First-principles data

* CoTiAs2O6 (P21/c): r²SCAN+U density 5.28 g/cm³, energy above competing phases 132 meV/atom